Computed values

When ordered Ba0.25Sr0.75SiN2 in Cm (+3% biaxial strain in the (001) plane, other dimensions held) is calculated with CHGNet 0.3.0 (machine-learned potential), the E_strain is 14.01 meV/atom and the mean in-plane stress σ∥ (positive = tensile) is 4.810 GPa.